Calculated properties

When a ZrTaSi(100) slab [P4/nmm] (t_film = 3.8 Å) is calculated with DFT (PBEsol), the electronic density of states near the Fermi level (within about 0.2 eV) is 1.060 states/eV per atom.
We ran HSE06 hybrid DFT on a Ti4GaC2As(11-20) slab [P-6m2] (t_film = 6.2 Å) and found that its electronic density of states near the Fermi level (within about 0.2 eV) is 0.366 states/eV per atom.
When Ga substituting for Al (site 3 of 5) in Mo2PtAl9 [R3] (1 in 36) is calculated with DFT (PBEsol), the electronic density of states near the Fermi level (within about 0.4 eV) is 0.405 states/eV per atom.
We ran DFT (PBEsol) on Ni2Ge [P63/mmc] and found that its electronic density of states near the Fermi level (within about 0.4 eV) is 0.574 states/eV per atom.
We ran vdW-DF-cx on a Ba2CdB2O6(100) slab [C2/m] (t_film = 12.7 Å) (remark: doubtful: it includes the strain energy of another functional's geometry) and found that its surface energy per unit area is 0.89 J m⁻².
We ran r2SCAN+D3(BJ) on a free-standing 2D crystal of ZrPt2Se5Te [Cm] (2 layers thick) and found that its harmonic mean of the directional hole effective masses is 1.374 m_e.
When a (001) slab of Ca2In2Bi3 (film thickness ca. 10 Å, {0001} surface in the underlying hexagonal setting) is calculated with r2SCAN meta-GGA, the electronic density of states near the Fermi level (within about 0.2 eV) is 0.439 states/eV per atom.
We ran DFT (PBEsol) on O-site N (site 5 of 6) in Cd3InGaO6 [R3m] (doped with 16.7% nitrogen) and found that its net magnetic moment of the simulation cell (spin only) is 1 μ_B and its highest spin magnetic moment among all atomic sites is 0.692 μ_B.
We ran HSE06 hybrid DFT on a Zr3NbCu2(110) slab [P4/mmm] (t_film = 9.3 Å) and found that its electronic density of states near the Fermi level (within about 0.2 eV) is 0.842 states/eV per atom.
When a Zr3Ga5(110) slab [Cmcm] (t_film = 11.0 Å) is calculated with HISS, the work function φ is 4.26 eV.
When a neutral Cu interstitial in MoCu3Te4 [P-43m] (32-atom cell) is calculated with HSE06 hybrid DFT, the electronic density of states near the Fermi level (within about 0.4 eV) is 0.593 states/eV per atom.
When a TiW2(101) slab [I4/mmm] (t_film = 11.9 Å) is calculated with rev-vdW-DF2, the electronic density of states near the Fermi level (within about 0.2 eV) is 0.903 states/eV per atom.
When HfTaFe2Ga10 [I4/mmm] is calculated with PET-OMat-S (machine-learned potential), the bulk modulus B is 114 GPa.
When a Ba2AuO2Br(11-20) slab [R-3m] (t_film = 8.6 Å) is calculated with DFT (PBEsol), the ionization energy is 3.53 eV.
We ran SOGGA on Au3Ag3Al2 [P-62m] and found that its electronic density of states near the Fermi level (within about 0.4 eV) is 0.219 states/eV per atom.
We ran HSE06 hybrid DFT on a Ta3MoSi2(110) slab [Fmm2] (t_film = 4.3 Å) and found that its theoretical electronic band gap is 0.00 eV.
When a Cr2InCl6(11-20) slab [P-31m] (t_film = 12.4 Å) is calculated with DFT (PBEsol), the net spin moment is 0.78 μ_B/atom.
We ran DFT-LDA on N-site Se (site 5 of 7) in InGa2Al4N7 [R3m] (sublattice concentration 1/21) (remark: doubtful: it includes the strain energy of another functional's geometry) and found that its substitutional energy is 4.45 eV.
We ran HSE06 hybrid DFT on a K2HgSeTe(100) slab [P21/m] (t_film = 15.9 Å) and found that its ionization energy is 4.18 eV.
When Te-site I (site 1 of 2) in ordered HgS0.4Te0.6 [F222] (sublattice concentration 1/9) is calculated with SOGGA, the substitutional energy is -0.05 eV.
We ran PBEsol+DMFT on Au-site Ag (next to 12 Au) in PdAu7 [Fm-3m] (doped with 3.57% silver) and found that its largest lasting magnetic moment of any d shell in the paramagnetic regime is 0.015 μ_B and its instantaneous d-shell moment (maximum over sites) is 0.600 μ_B.
We ran r2SCAN meta-GGA on Nb-site Ti in NbRh4Al5 [P4/mmm] (sublattice concentration 1/4) and found that its unit-cell parameter a is 2.957 Å, its lattice constant c is 15.86 Å, its average nearest-neighbor distance at the 12-coordinate dopant site is 2.881 Å and its volumetric strain based on volume per atom is -0.191 %.
When Ag-site Cd in MgAg2SnSe4 [I-42m] (sublattice concentration 1/10) is calculated with PET-OMat-S+D3(BJ) (machine-learned potential), the substitutional energy is -0.66 eV.
When TiGeTe4 [Cmc21] is calculated with r2SCAN+D3(BJ), the unit-cell parameter a is 3.907 Å, the b is 15.99 Å and the lattice constant c is 10.84 Å.
When a (101) slab of V2Fe3Al (around 11 Å thick, {310} surface in the parent cubic setting, substitutional Ni on the outermost Fe sites) is calculated with r2SCAN meta-GGA (remark: doubtful), the net spin moment is 0.06 μ_B/atom.
We ran DFT (PBEsol) on an In6Ga2Bi(010) slab [C2/m] (t_film = 7.0 Å) and found that its surface energy per unit area is 0.44 J m⁻².
When a neutral Sn-on-Mn antisite in BaMn2Sn2 [I4/mmm] (25-atom cell, from the pure elements) is calculated with DFT-LDA (remark: doubtful: it includes the strain energy of another functional's geometry), the energy of formation is -0.67 eV.
We ran DFT (PBEsol) on an InAlPAs(100) slab [Pmn21] (t_film = 4.1 Å) and found that its theoretical electronic band gap is 1.79 eV.
We ran AM05 on a neutral Ru-on-Ni antisite in BaNiRuGe2 [I-4m2] (25-atom cell, from the pure elements) (remark: doubtful: it includes the strain energy of another functional's geometry) and found that its energy of formation is 0.30 eV.
We ran DFT (PBEsol) on RhNi3Al4 [P4/mmm] (remark: without LO-TO splitting) and found that its ω_max(Γ) is 402 cm-1.
We ran DFT-LDA on Ta-site Mo in gamma′-TaCo3 (sublattice concentration 1/8) and found that its electronic density of states near the Fermi level (within about 0.4 eV) is 1.087 states/eV per atom.
We ran rVV10 on a free-standing 2D crystal of Zr2VS4Te2 [Cm] (thickness 1 layer) and found that its E_form is -1.06 eV per atom.